α-cristobalite SiO₂(101) surface with 4.9 single silanol groups per nm², band of the antisymmetric C-H stretch of CH3 bonded to N (the lower in wavenumber of 2 such; 5 modes per cell) at the reacting site after the step O-SiMe3* + ZrCp(NMe2)3 → O-Zr(C5H5)(NMe2)2* + SiMe3(NMe2) (earlier: SiMe3(NMe2) binds at O-H and loses NMe2 as HNMe2), 1.6 nm² cell by r²SCAN+rVV10 (remark: not checked against measurements; the product may have lower forms) -> IR band intensity per simulation cell (electric field along the surface normal) 50 km/mol